Simulation summary

Compound; Space group; System; Functional; Result
tetragonal HfZr2Sb(1 1 0) surface; I-4, no. 82; sites: 1; RPA, on RPBE's structures; adsorption energy of OH in the random phase approximation -2.30 eV
Zr; Fm-3m; (111) surface, sites: 1; RPA, on RPBE's structures; adsorption energy of OH in the random phase approximation -2.56 eV
monoclinic Hf2Sb3Te(1 1 1) surface; Cm, no. 8; -; RPA, on RPBE's structures; adsorption energy of OH in the random phase approximation -1.63 eV
BaCu4As3; P4/mmm; (001) surface, sites: 1; RPA, on RPBE's structures; "adsorption energy of OH in the random phase approximation -0.09 eV; adsorption energy of OOH in the random phase approximation 2.82 eV; random-phase approximation (RPA) relative adsorption energy ΔEad(OH) − ΔEad(OOH) -2.91 eV"
LaAg2In; Fm-3m; (110) surface; RPA, on RPBE's structures; adsorption energy of OH in the random phase approximation -1.27 eV
δ-NiIn(1 1 0) surface; -; -; RPA, on RPBE's structures; adsorption energy of OH in the random phase approximation 0.10 eV
monoclinic PtPbSb(1 1 0) surface; P2/m, no. 10; -; RPA, on RPBE's structures; "adsorption energy of OH in the random phase approximation 0.04 eV; ΔE_O* (RPA) 0.75 eV; adsorption energy difference (O minus OH) in the random phase approximation 0.71 eV"
Pd4Au3Sn; I4/mmm; (110) surface; RPA, on RPBE's structures; adsorption energy of OH in the random phase approximation 0.46 eV